Crystal  System  Theory  Remark  Base-10 logarithm of the unimolecular rate constant from the adsorbed state in s⁻¹ at 250 °C
bare Cu(111)  reaction [C5H4N]* + RuCp2 → C5H5* + [C5H4N]Ru(C5H5)* (RuCp2 = bis(cyclopentadienyl)ruthenium) at a full inhibitor layer of pyridine (bound by pyridine → C5H4N* + ½ H2; 4.7 per nm²), 1.48 nm² cell, gas at 10 Pa  transition-state theory on rev-vdW-DF2//r2SCAN+rVV10  not checked against measurements; from a constrained structure, not a true saddle; with estimated vibrations  -48.5